tetragonal SrYRu2Ge2 [P4mm] by AM05 → cell volume per atom 21 Å^3/atom
rhombohedral Ca2Rh3As [R-3m] by TPSS → N(E) within ~0.2 eV of E_F 0.524 states/eV per atom